Relaxed structures from a DFT study of these cases:
- MoOF4 adsorbed on a full inhibitor layer of butanethiol (bound by BuSH → C4H9S* + ½ H2; 6.1 per nm²) on bare W(110)
- the reaction MoOF4 → MoOF3* + F* at a full inhibitor layer of butanethiol (bound by BuSH → C4H9S* + ½ H2; 6.1 per nm²) on bare W(110)
- the reaction MoOF4 → MoF4* + O* at a full inhibitor layer of butanethiol (bound by BuSH → C4H9S* + ½ H2; 6.1 per nm²) on bare W(110)
- the reaction [C4H9S]* + MoOF4 → F* + [C4H9S]MoOF3* at a full inhibitor layer of butanethiol (bound by BuSH → C4H9S* + ½ H2; 6.1 per nm²) on bare W(110)
- MoOF4 adsorbed on a full inhibitor layer of butanethiol (bound by BuSH → C4H9S* + ½ H2; 6.1 per nm²), less one molecule per cell, on bare W(110)
- the reaction MoOF4 → MoF4* + O* at a full inhibitor layer of butanethiol (bound by BuSH → C4H9S* + ½ H2; 6.1 per nm²), less one molecule per cell, on bare W(110)
- the reaction MoOF4 → MoOF4* (between the inhibitors) at a full inhibitor layer of butanethiol (bound by BuSH → C4H9S* + ½ H2; 6.1 per nm²), less one molecule per cell, on bare W(110)

They can include metastable forms and reference structures, such as a clean host or a free molecule. Learned potentials proposed many of the starting structures, and made any amorphous part.

A slab (C36F4H81MoOS9W84, net moment 0.9 μB), relaxed in r2SCAN+rVV10 with the first 42 atoms held:
216
Lattice="12.9382 0 0 -5.9863 11.47 0 0 0 32.5" pbc="T T F"
W 3.862 0.273 6
W 11.586 0.819 6
W 6.373 1.365 6
W 1.159 1.912 6
W 8.883 2.458 6
W 3.669 3.004 6
W -1.545 3.55 6
W 6.179 4.096 6
W 0.965 4.643 6
W 8.69 5.189 6
W 3.476 5.735 6
W -1.738 6.281 6
W 5.986 6.827 6
W 0.772 7.374 6
W 8.497 7.92 6
W 3.283 8.466 6
W -1.931 9.012 6
W 5.793 9.558 6
W 0.579 10.104 6
W -4.635 10.651 6
W 3.09 11.197 6
W 0 0 8.235
W 7.724 0.546 8.235
W 2.51 1.092 8.235
W 10.235 1.639 8.235
W 5.021 2.185 8.235
W -0.193 2.731 8.235
W 7.531 3.277 8.235
W 2.317 3.823 8.235
W 10.042 4.37 8.235
W 4.828 4.916 8.235
W -0.386 5.462 8.235
W 7.338 6.008 8.235
W 2.124 6.554 8.235
W -3.09 7.101 8.235
W 4.635 7.647 8.235
W -0.579 8.193 8.235
W 7.145 8.739 8.235
W 1.931 9.285 8.235
W -3.283 9.832 8.235
W 4.441 10.378 8.235
W -0.772 10.924 8.235
W 8.888 2.48 10.446
W 6.169 4.109 10.424
W -4.654 10.664 10.406
W 3.867 0.293 10.453
W 11.585 0.812 10.475
W 6.377 1.356 10.464
W 1.162 1.908 10.493
W 3.684 2.991 10.462
W -1.552 3.56 10.524
W 0.978 4.629 10.482
W 8.703 5.194 10.495
W 3.459 5.743 10.477
W -1.741 6.283 10.487
W 5.985 6.835 10.478
W 0.741 7.362 10.481
W 8.481 7.917 10.459
W 3.272 8.445 10.455
W -1.922 8.994 10.463
W 5.789 9.548 10.501
W 0.585 10.092 10.469
W 3.111 11.207 10.477
W -3.29 9.848 12.472
W 7.77 0.577 12.598
W -0.206 2.665 12.622
W 7.498 3.269 12.627
W 4.817 4.915 12.59
W 7.287 5.934 12.64
W 1.923 9.296 12.625
W 4.412 10.259 12.614
W 2.48 1.079 12.688
W 5.043 2.267 12.654
W 2.317 3.8 12.706
W 2.074 6.602 12.664
W 7.178 8.689 12.69
W -0.733 10.871 12.699
W 10.248 1.61 12.767
W 10.008 4.296 12.767
W -0.413 5.475 12.793
W -3.065 7.057 12.75
W 4.623 7.602 12.826
W -0.571 8.223 12.757
W -5.901 11.407 12.776
O -4.01 8.513 13.9
F 4.39 0.859 14.051
S 11.246 0.148 14.407
S 0.663 3.965 14.448
S 0.998 10.732 14.417
S 8.911 2.804 14.524
S 6.42 7.305 14.518
S 4.287 3.615 14.563
S -2.077 5.795 14.551
S 3.239 6.744 14.745
Mo -2.314 9.377 14.733
S -4.141 11.225 14.685
F -0.496 8.343 14.864
H 2.343 8.794 15.717
H 6.255 4.157 15.835
H 7.927 0.709 16.035
H 6.152 0.758 16.016
H 7.927 8.469 15.99
F -1.5 10.553 16.038
C 7.024 0.104 16.064
H 3.2 1.071 16.113
H 1.51 1.606 16.126
C 5.19 4.228 16.075
H 8.775 4.595 16.1
H 4.913 5.281 16.142
H -1.104 7.202 16.142
C 3.011 8.01 16.07
C 6.906 8.113 16.129
C 11.527 0.647 16.164
C 2.164 0.743 16.213
H 11.285 1.711 16.174
H 2.2 3.598 16.198
C 9.168 3.584 16.224
C 1.232 4.097 16.215
H 4.005 8.443 16.218
H 6.225 8.96 16.234
H 12.599 0.531 16.302
H 10.251 3.645 16.333
H 1.42 5.164 16.33
H -0.514 5.57 16.312
C -1.408 6.177 16.282
F -3.048 8.488 16.391
H 7.313 6.183 16.917
H 0.422 9.729 16.987
H 3.691 11.39 16.983
H -0.725 3.773 17.107
H 7.437 2.786 17.229
H 5.034 10.29 17.186
C 4.761 11.35 17.206
H 5.259 2.474 17.338
H 3.707 3.264 17.301
C 0.325 3.55 17.304
C 4.783 3.462 17.321
H 2.858 6.273 17.33
C 6.839 7.109 17.264
H 1.418 7.283 17.328
C 2.515 7.316 17.337
C 0.982 10.63 17.251
H 8.887 1.828 17.442
H 0.392 2.462 17.352
C 8.518 2.855 17.385
H -3.271 6.31 17.366
H -3.469 10.471 17.406
C -2.225 6.063 17.546
H 5.799 6.85 17.489
H 1.995 10.317 17.51
C -4.014 11.414 17.488
H -5.069 11.15 17.629
H -2.18 5.051 17.945
H 5.293 0.114 18.131
H -1.933 8.049 18.279
H 8.539 7.959 18.252
C 0.309 11.288 18.45
H 3.535 0.958 18.538
H -0.554 7.005 18.538
C 7.554 7.577 18.533
C 11.022 0.459 18.594
H 10.783 1.528 18.589
C 5.097 4.218 18.611
H 0.535 5.217 18.643
H 4.614 5.202 18.569
C -1.649 7.039 18.583
C 3.015 7.949 18.629
H 4.109 7.942 18.609
C 2.48 0.723 18.698
H 6.829 0.736 18.719
C 8.806 3.55 18.718
C 0.731 4.141 18.654
H 6.171 4.419 18.672
H 8.458 4.587 18.67
H 2.723 8.998 18.673
H 6.582 9.508 18.725
H 12.097 0.398 18.802
H 1.969 1.69 18.764
H 1.816 4.04 18.772
H 9.889 3.61 18.855
H 7.719 6.703 19.175
C 6.802 8.628 19.332
H -0.33 9.455 19.401
H 3.185 11.264 19.502
H -1.061 3.577 19.739
H 5.856 8.233 19.711
C 0.206 10.372 19.661
C 4.259 11.23 19.7
H 7.126 2.761 19.847
C 0.024 3.494 19.836
H 4.545 10.181 19.779
H 0.264 2.431 19.913
H 5.024 2.458 19.889
C 8.208 2.852 19.928
H 3.535 3.387 19.87
C 4.624 3.475 19.855
H 2.809 6.182 19.878
C 2.515 7.236 19.878
H 1.424 7.275 19.942
H -3.177 10.458 19.949
H 8.615 1.847 20.045
C -2.095 6.746 20.008
H 1.191 10.083 20.038
C -3.671 11.433 20.005
H -3.182 6.789 20.101
H 7.387 8.963 20.191
H -4.727 11.254 20.227
H -1.775 5.752 20.33
H -0.333 10.853 20.48
H 10.424 0.233 20.668
H -1.675 7.472 20.709
H 2.744 0.512 20.845
H 8.427 3.408 20.842
H 0.309 3.971 20.776
H 4.93 3.989 20.769
H 2.915 7.694 20.785

A slab (C32FH72S8W84), relaxed in r2SCAN+rVV10 with the first 42 atoms held:
197
Lattice="12.9382 0 0 -5.9863 11.47 0 0 0 32.5" pbc="T T F"
W 3.862 0.273 6
W 11.586 0.819 6
W 6.373 1.365 6
W 1.159 1.912 6
W 8.883 2.458 6
W 3.669 3.004 6
W -1.545 3.55 6
W 6.179 4.096 6
W 0.965 4.643 6
W 8.69 5.189 6
W 3.476 5.735 6
W -1.738 6.281 6
W 5.986 6.827 6
W 0.772 7.374 6
W 8.497 7.92 6
W 3.283 8.466 6
W -1.931 9.012 6
W 5.793 9.558 6
W 0.579 10.104 6
W -4.635 10.651 6
W 3.09 11.197 6
W 0 0 8.235
W 7.724 0.546 8.235
W 2.51 1.092 8.235
W 10.235 1.639 8.235
W 5.021 2.185 8.235
W -0.193 2.731 8.235
W 7.531 3.277 8.235
W 2.317 3.823 8.235
W 10.042 4.37 8.235
W 4.828 4.916 8.235
W -0.386 5.462 8.235
W 7.338 6.008 8.235
W 2.124 6.554 8.235
W -3.09 7.101 8.235
W 4.635 7.647 8.235
W -0.579 8.193 8.235
W 7.145 8.739 8.235
W 1.931 9.285 8.235
W -3.283 9.832 8.235
W 4.441 10.378 8.235
W -0.772 10.924 8.235
W 6.175 4.096 10.446
W -4.623 10.644 10.43
W 3.856 0.287 10.472
W 11.588 0.818 10.472
W 6.373 1.348 10.477
W 1.17 1.913 10.494
W 8.878 2.461 10.459
W 3.689 2.996 10.467
W -1.544 3.55 10.504
W 0.973 4.636 10.496
W 8.694 5.18 10.464
W 3.469 5.746 10.487
W -1.749 6.284 10.452
W 5.99 6.833 10.471
W 0.751 7.363 10.477
W 8.481 7.909 10.454
W 3.276 8.454 10.472
W -1.933 9.018 10.458
W 5.786 9.552 10.488
W 0.571 10.1 10.47
W 3.102 11.209 10.491
W 7.715 0.539 12.624
W 2.464 1.026 12.636
W -0.193 2.689 12.645
W 7.51 3.255 12.64
W 10.043 4.358 12.63
W 4.857 4.931 12.592
W -3.09 7.077 12.629
W -0.605 8.205 12.634
W 7.169 8.756 12.625
W -3.319 9.781 12.572
W 4.382 10.296 12.632
W 5.039 2.234 12.687
W 2.352 3.817 12.727
W 7.338 5.992 12.661
W 2.123 6.614 12.671
W 1.887 9.29 12.654
W -0.817 10.858 12.717
W -5.941 11.454 12.669
W 10.229 1.627 12.78
W -0.409 5.468 12.77
W 4.637 7.629 12.81
F 4.147 0.817 14.109
S 11.356 0.198 14.413
S 0.667 4.082 14.446
S 9.06 3.02 14.517
S 4.29 3.625 14.539
S -1.549 6.867 14.519
S 6.59 7.366 14.537
S 0.825 10.618 14.505
S 3.327 6.839 14.762
H 6.694 1.28 15.641
H 2.519 8.965 15.686
H 6.252 4.019 15.838
H 9.114 5.073 15.78
H 8.508 8.093 15.796
H -1.52 8.89 15.814
C 7.142 0.324 15.928
H 10.678 4.234 15.875
H 0.047 8.062 15.908
H 8.227 0.444 15.966
C 9.594 4.105 15.955
C -1.035 7.923 15.982
C 7.436 8.142 16.014
C 3.197 8.182 16.031
H 7.13 9.19 16.022
C 11.817 0.704 16.146
H 11.679 1.788 16.136
C 5.197 4.217 16.052
H 2.137 4.82 16.147
H 5.036 5.297 16.085
H 4.204 8.609 16.077
H -0.051 0.493 16.202
C 1.056 4.671 16.165
H 0.58 5.65 16.215
H 9.973 0.181 17.127
H 7.207 6.317 17.105
H -0.509 11.187 17.141
H 1.079 2.774 17.178
H 8.09 3.277 17.238
H -2.525 7.001 17.211
C 0.584 11.228 17.212
C 11.05 0.04 17.268
H 4.938 2.462 17.273
C 4.698 3.531 17.308
C 9.17 3.461 17.261
H -0.464 3.613 17.263
H 3.604 3.591 17.348
C 0.621 3.763 17.291
C -1.467 7.274 17.282
C 7.048 7.389 17.274
H 0.921 10.191 17.33
H 5.237 10.429 17.253
H 9.639 2.474 17.35
H -0.93 6.331 17.425
H 1.712 7.381 17.376
H 5.971 7.51 17.449
C 2.788 7.594 17.373
H 3.284 6.623 17.511
H -4.854 9.932 18.056
H 6.622 1.591 18.341
C 6.99 0.565 18.436
H 8.082 0.646 18.449
H 9.014 5.275 18.402
H 8.884 7.595 18.363
H -1.869 9.07 18.397
H 2.713 9.49 18.405
H 6.375 4.147 18.512
C 9.519 4.307 18.482
H -2.345 4.53 18.476
C 7.827 7.824 18.514
C -1.239 8.178 18.492
H -0.205 8.54 18.477
C 11.486 0.631 18.61
H 11.342 1.716 18.577
C 5.28 4.169 18.567
C 1.019 4.376 18.635
H 2.103 4.532 18.65
H 5.007 5.232 18.584
C 3.137 8.491 18.554
H 4.224 8.631 18.577
H 12.565 0.482 18.729
H 0.581 5.377 18.714
C 7.684 9.3 18.852
H 6.634 9.565 18.988
H 7.499 7.217 19.366
H 9.676 0.222 19.744
C 0.516 11.421 19.741
C 10.753 0.059 19.816
H 1.034 2.534 19.781
H 8.07 3.416 19.833
C 0.598 3.535 19.831
C 4.811 3.495 19.85
C 9.14 3.635 19.795
C -1.513 7.482 19.819
H -4.725 9.551 19.774
H -0.574 11.336 19.75
H 5.089 2.439 19.864
H 9.67 2.688 19.92
H -0.488 3.42 19.869
H 3.724 3.548 19.946
H -0.864 6.612 19.948
H -2.545 7.128 19.881
H 1.58 7.795 19.898
C 2.667 7.915 19.883
H 0.924 10.416 19.877
H 4.924 10.453 19.91
H 3.106 6.927 20.056
H 6.799 0.552 20.603
H 11.099 0.526 20.741
H 5.246 3.966 20.734
H 9.382 4.268 20.651
H -1.339 8.153 20.663
H 2.943 8.556 20.723
H 0.917 3.993 20.769

A molecule (C4F3H9MoOS), relaxed in r2SCAN+rVV10:
19
C4F3H9MoOS
C -0.034 1.231 2.806
C 0.655 1.236 1.448
C -0.216 0.618 0.359
C 0.487 0.627 -0.989
S -0.548 -0.018 -2.338
H 0.6 1.674 3.574
H -0.967 1.799 2.773
H -0.276 0.213 3.117
H 1.599 0.685 1.509
H 0.914 2.263 1.167
H -0.463 -0.413 0.626
H -1.162 1.163 0.285
H 1.414 0.054 -0.962
H 0.724 1.648 -1.301
Mo -0.47 -2.303 -2.31
O 0.643 -2.233 -1.044
F -1.681 -1.958 -3.763
F 0.616 -3.137 -3.536
F -1.837 -3.149 -1.421

A slab (C32F4H72MoOS8W84), relaxed in r2SCAN+rVV10 with the first 42 atoms held:
202
Lattice="12.9382 0 0 -5.9863 11.47 0 0 0 27.5" pbc="T T F"
W 3.862 0.273 6
W 11.586 0.819 6
W 6.373 1.365 6
W 1.159 1.912 6
W 8.883 2.458 6
W 3.669 3.004 6
W -1.545 3.55 6
W 6.179 4.096 6
W 0.965 4.643 6
W 8.69 5.189 6
W 3.476 5.735 6
W -1.738 6.281 6
W 5.986 6.827 6
W 0.772 7.374 6
W 8.497 7.92 6
W 3.283 8.466 6
W -1.931 9.012 6
W 5.793 9.558 6
W 0.579 10.104 6
W -4.635 10.651 6
W 3.09 11.197 6
W 0 0 8.235
W 7.724 0.546 8.235
W 2.51 1.092 8.235
W 10.235 1.639 8.235
W 5.021 2.185 8.235
W -0.193 2.731 8.235
W 7.531 3.277 8.235
W 2.317 3.823 8.235
W 10.042 4.37 8.235
W 4.828 4.916 8.235
W -0.386 5.462 8.235
W 7.338 6.008 8.235
W 2.124 6.554 8.235
W -3.09 7.101 8.235
W 4.635 7.647 8.235
W -0.579 8.193 8.235
W 7.145 8.739 8.235
W 1.931 9.285 8.235
W -3.283 9.832 8.235
W 4.441 10.378 8.235
W -0.772 10.924 8.235
W 3.855 0.276 10.452
W 11.584 0.815 10.485
W 6.377 1.355 10.457
W 1.163 1.913 10.499
W 8.882 2.466 10.463
W 3.683 3.001 10.453
W -1.546 3.555 10.499
W 6.17 4.102 10.457
W 0.957 4.629 10.48
W 8.695 5.184 10.451
W 3.463 5.727 10.498
W -1.747 6.292 10.453
W 5.982 6.826 10.464
W 0.771 7.359 10.498
W 8.485 7.919 10.457
W 3.278 8.457 10.451
W -1.922 9.007 10.457
W 5.8 9.568 10.488
W 0.58 10.1 10.464
W -4.626 10.654 10.463
W 3.095 11.208 10.488
W 7.71 0.55 12.618
W 2.513 1.084 12.623
W 5.02 2.169 12.637
W -0.219 2.688 12.623
W 7.513 3.269 12.636
W 10.033 4.368 12.623
W 4.831 4.928 12.646
W 7.34 5.995 12.645
W 2.164 6.62 12.621
W -3.103 7.092 12.637
W -0.57 8.201 12.646
W 7.155 8.728 12.617
W -3.282 9.812 12.637
W 4.407 10.322 12.619
W -0.785 10.919 12.645
W 4.632 7.622 12.688
W 1.91 9.271 12.688
W 10.205 1.632 12.787
W 2.343 3.796 12.773
W -0.422 5.472 12.773
W 6.96 11.441 12.787
S 0.629 4.088 14.441
S 11.169 0.131 14.482
S 9.053 3.113 14.526
S 4.122 3.466 14.507
S -1.54 6.895 14.508
S 6.376 7.261 14.483
S 0.784 10.652 14.484
S -4.133 11.104 14.527
H 3.712 0.565 15.729
H 6.603 1.232 15.711
H 9.016 5.191 15.73
H 8.27 8.061 15.712
H 5.804 4.569 15.828
H -1.346 8.899 15.825
H 4.624 9.01 15.806
H 3.145 9.908 15.805
C 7.133 0.303 15.944
H 8.206 0.504 15.935
C 7.202 8.102 15.944
H 6.884 9.147 15.933
C 2.649 0.503 15.982
H 2.234 1.514 15.99
C 9.452 4.219 15.983
H 10.54 4.318 15.994
C 4.741 4.395 16.014
H 4.224 5.359 15.999
C -1.005 7.877 16.013
H 0.088 7.868 15.998
C 0.928 4.579 16.214
C 4.878 11.096 16.25
H 2.013 4.658 16.294
H 0.497 5.578 16.295
C 4.093 9.804 16.341
H 10.35 0.473 16.709
H 5.868 11.03 16.707
H 0.762 2.618 17.097
H -0.735 3.528 17.099
H 5.046 2.657 17.229
H 7.812 3.547 17.192
C 0.348 3.623 17.235
H 7.193 6.365 17.203
H -2.687 7.34 17.228
C 6.845 7.404 17.239
H -3.175 10.21 17.196
H -0.392 10.964 17.203
C 0.691 11.135 17.239
H 3.434 3.324 17.348
C 4.492 3.601 17.279
C 8.904 3.635 17.269
H -1.347 6.223 17.348
C -1.593 7.288 17.278
H 3.582 7.263 17.32
H 5.756 7.359 17.343
H 2.081 8.172 17.312
H 1.153 10.148 17.344
C -3.601 11.22 17.27
H 9.288 2.621 17.418
H -4.678 11.093 17.42
C 3.041 8.068 17.827
C 3.83 9.371 17.78
H 4.042 0.652 18.317
H 8.934 5.52 18.319
H 4.778 9.254 18.313
H 3.286 10.157 18.312
C 7.04 0.522 18.449
H 8.107 0.759 18.417
H 6.519 1.484 18.381
H 5.949 4.668 18.446
C 7.436 8.123 18.449
H 8.53 8.105 18.381
H -1.324 9.075 18.445
H 7.153 9.178 18.416
C 2.973 0.473 18.481
C 4.896 4.378 18.529
C 9.27 4.489 18.482
C -1.092 8.008 18.528
H 2.513 1.466 18.556
H 10.363 4.54 18.56
H 4.33 5.316 18.568
H 0.002 7.942 18.567
C 0.65 4.114 18.652
H 1.734 4.216 18.773
H 0.237 5.121 18.779
H 2.845 7.753 18.855
F 10.286 1.113 19.034
F 6.461 11.274 19.039
H 0.522 2.182 19.622
H -0.996 3.101 19.629
C 0.091 3.183 19.72
H 7.601 3.894 19.734
H -2.766 10.193 19.74
H 5.234 2.652 19.806
C 4.675 3.59 19.814
C 8.692 3.945 19.781
C -1.687 7.447 19.813
H -2.778 7.509 19.806
C 6.982 7.52 19.771
C -3.228 11.183 19.782
C 0.728 11.312 19.772
H 3.619 3.34 19.948
H -1.421 6.395 19.947
H 7.266 6.468 19.853
H 5.895 7.581 19.871
H 1.284 10.376 19.872
H -0.337 11.078 19.853
H 9.069 2.944 19.986
H -4.291 11.051 19.986
Mo 11.253 0.274 20.452
H 3.194 0.248 20.628
H 6.985 0.476 20.618
H 8.959 4.58 20.628
H 7.418 8.054 20.618
H 0.313 3.541 20.725
H 4.994 4.162 20.687
H -1.328 7.995 20.686
O 4.431 10.368 20.866
F -0.139 0.342 21.516
F 10.594 1.68 21.51

A slab (C32F4H72MoOS8W84), relaxed in r2SCAN+rVV10 with the first 42 atoms held:
202
Lattice="12.9382 0 0 -5.9863 11.47 0 0 0 27.5" pbc="T T F"
W 3.862 0.273 6
W 11.586 0.819 6
W 6.373 1.365 6
W 1.159 1.912 6
W 8.883 2.458 6
W 3.669 3.004 6
W -1.545 3.55 6
W 6.179 4.096 6
W 0.965 4.643 6
W 8.69 5.189 6
W 3.476 5.735 6
W -1.738 6.281 6
W 5.986 6.827 6
W 0.772 7.374 6
W 8.497 7.92 6
W 3.283 8.466 6
W -1.931 9.012 6
W 5.793 9.558 6
W 0.579 10.104 6
W -4.635 10.651 6
W 3.09 11.197 6
W 0 0 8.235
W 7.724 0.546 8.235
W 2.51 1.092 8.235
W 10.235 1.639 8.235
W 5.021 2.185 8.235
W -0.193 2.731 8.235
W 7.531 3.277 8.235
W 2.317 3.823 8.235
W 10.042 4.37 8.235
W 4.828 4.916 8.235
W -0.386 5.462 8.235
W 7.338 6.008 8.235
W 2.124 6.554 8.235
W -3.09 7.101 8.235
W 4.635 7.647 8.235
W -0.579 8.193 8.235
W 7.145 8.739 8.235
W 1.931 9.285 8.235
W -3.283 9.832 8.235
W 4.441 10.378 8.235
W -0.772 10.924 8.235
W 3.276 8.458 10.45
W 3.855 0.276 10.453
W 11.582 0.815 10.48
W 6.377 1.354 10.457
W 1.162 1.908 10.5
W 8.882 2.467 10.463
W 3.684 3.001 10.452
W -1.545 3.556 10.5
W 6.17 4.103 10.455
W 0.957 4.626 10.479
W 8.697 5.184 10.452
W 3.464 5.729 10.495
W -1.745 6.292 10.457
W 5.983 6.826 10.464
W 0.77 7.357 10.5
W 8.488 7.918 10.46
W -1.921 9.009 10.459
W 5.801 9.568 10.488
W 0.579 10.101 10.466
W -4.626 10.652 10.464
W 3.095 11.208 10.488
W 7.708 0.551 12.615
W 2.512 1.082 12.628
W 5.018 2.169 12.636
W -0.215 2.682 12.625
W 7.511 3.27 12.632
W 10.035 4.369 12.622
W 4.826 4.93 12.642
W 7.34 5.993 12.645
W 2.161 6.623 12.618
W -3.104 7.094 12.639
W -0.567 8.203 12.65
W 7.154 8.723 12.618
W -3.278 9.813 12.636
W 4.404 10.317 12.619
W 4.63 7.622 12.688
W 1.909 9.274 12.692
W -0.784 10.921 12.653
W 10.211 1.632 12.787
W 2.338 3.796 12.755
W -0.42 5.477 12.791
W 6.957 11.437 12.794
S 0.63 4.063 14.435
S 11.166 0.121 14.483
S 9.055 3.102 14.51
S 4.13 3.471 14.501
S -1.515 6.892 14.506
S 6.369 7.258 14.476
S 0.791 10.658 14.492
S -4.185 11.094 14.516
H 3.355 1.059 15.692
H 6.649 1.256 15.698
H 9.065 5.16 15.742
H 8.248 8.03 15.74
H 5.82 4.617 15.777
H -0.718 8.767 15.827
H 4.598 8.998 15.82
C 7.179 0.328 15.931
H 8.253 0.522 15.887
H 3.139 9.926 15.873
C 2.427 0.571 16.003
C 9.462 4.169 15.986
H 10.552 4.22 16.022
C 4.778 4.38 16.009
H 4.208 5.312 16.05
C 7.177 8.061 15.962
H 6.855 9.105 15.977
C -0.851 7.707 16.058
H 1.652 1.316 16.197
C 1.205 4.307 16.177
H 1.717 5.275 16.161
H 0.136 7.253 16.186
H 1.952 3.521 16.291
C 4.91 11.079 16.257
C 4.104 9.803 16.373
H 10.418 0.467 16.734
H 5.916 10.999 16.676
H -2.623 10.351 16.936
H -0.434 3.303 17.137
H 7.779 3.505 17.144
H -2.653 8.106 17.145
H 5.276 2.659 17.186
C 8.869 3.579 17.249
H -0.535 5.068 17.185
H 7.161 6.288 17.165
C 6.809 7.324 17.232
C -1.761 7.48 17.247
C -3.361 11.123 17.189
H 3.609 3.161 17.347
C 4.631 3.542 17.262
C 0.152 4.221 17.255
H -2.116 6.445 17.261
H 5.72 7.271 17.324
H 1.192 10.176 17.336
H -0.315 11.074 17.279
C 0.776 11.186 17.252
H 9.244 2.561 17.391
H 3.534 7.286 17.353
H -4.301 10.609 17.414
H 2.066 8.245 17.465
C 3.887 9.377 17.824
C 3.056 8.1 17.907
H 4.068 0.868 18.236
F 0.027 1.094 18.202
H 4.852 9.227 18.317
C 3.079 0.435 18.421
C 7.242 0.553 18.436
H 8.323 0.698 18.357
H 6.803 1.554 18.377
H 8.844 5.432 18.351
H 8.486 7.98 18.401
H 3.397 10.182 18.381
C 4.967 4.329 18.525
C 9.225 4.412 18.478
H 10.315 4.5 18.528
H 6.008 4.667 18.479
H 4.358 5.24 18.549
C 7.394 8.001 18.466
H 7.111 9.059 18.465
H 2.392 1.269 18.578
C 0.836 4.2 18.624
H -0.15 7.162 18.631
C -1.05 7.787 18.565
H -0.692 8.823 18.556
H 1.442 3.291 18.692
H 1.53 5.047 18.701
H 2.92 7.773 18.94
F 10.559 1.19 18.994
H -2.132 10.252 19.584
H -0.941 3.495 19.657
C -2.872 11.049 19.675
H 5.336 2.613 19.809
C 4.732 3.524 19.796
H 7.62 3.725 19.771
C 8.709 3.813 19.779
C -0.148 4.24 19.781
H -0.649 5.207 19.843
H 7.237 6.315 19.83
H -2.315 6.528 19.803
C 6.937 7.364 19.77
C -1.933 7.551 19.784
H -2.794 8.218 19.787
C 0.93 11.392 19.781
Mo 12.177 0.778 19.919
H 9.127 2.818 19.94
H 3.685 3.223 19.883
H 5.848 7.407 19.862
H 1.364 10.392 19.858
H -3.845 10.585 19.858
H -0.148 11.299 19.928
O 6.207 10.603 20.172
H 3.36 0.175 20.554
H 7.317 0.52 20.601
F 0.862 1.462 20.599
H 8.985 4.433 20.635
H 7.357 7.887 20.63
H 0.342 4.045 20.734
H 4.989 4.104 20.684
H -1.382 7.72 20.711
F 11.347 1.587 21.396
